Simulation summary

VAlO3 (No. 155), (0001)-plane biaxial strain: +1% by PBEsol → spin polarisation near the Fermi level 99.98 %, largest atomic spin magnetic moment 1.825 μ_B, strain energy 2.340 meV atom⁻¹, mean in-plane stress σ_∥ (positive = tensile) 4.431 GPa
Ni3CuAl2 (No. 187) by r2SCAN → DOS near E_F (about ±0.2 eV) 0.459 states/eV per atom
Fe2Co3Pt3 (No. 166) by SevenNet-0 (machine-learned potential) (remark: without LO-TO splitting) → maximum zone-center phonon frequency (no LO-TO splitting) 237 cm⁻¹
WMo3O12 (Pm) by r²SCAN+rVV10 → calculated E_gap 1.88 eV
HfZrGe2O8 (Cm) by r2SCAN → electron band mass 0.61 m₀
Cu2SeBr2 (Pmmm), at 4 GPa by r²SCAN+rVV10 → DOS near E_F (about ±0.2 eV) 0.758 states/eV per atom
GeSb2Te4, 2D form by optB88-vdW (remark: doubtful) → VBM depth below vacuum 5.46 eV
HfZn (No. 221) by LDA → calculated E_gap 0.00 eV
Sn5S3Se7 (No. 156) by LDA (remark: doubtful: it includes the strain energy of another functional's geometry) → formation energy per atom -0.38 eV/atom
Ni3Ag3Sn2 (No. 6) by PBEsol → mean atomic volume 15.3 Å³ per atom
ZrGeSiO6 (No. 3) by mBJ (remark: doubtful) → hole effective mass (harmonic mean over directions) 3.972 m₀
ZnGeSi2N4 (I-4) by vdW-DF → mean atomic volume 12.0 Å³ per atom
SnO (P63mc) by SevenNet-0 (machine-learned potential) (remark: doubtful: it includes the strain energy of another functional's geometry) → total energy with respect to the Cmce structure 301.2 meV atom⁻¹
ZrMoIr2Si2 (No. 26), pressurized to 4 GPa by PBEsol → DOS near E_F (about ±0.4 eV) 0.487 states/eV per atom
SiGe (No. 51) by PBEsol → mean atomic volume 21.3 Å³ per atom
Rb2PdNi3O6 (No. 12) by PBE+U → mean atomic volume 17.3 Å³ per atom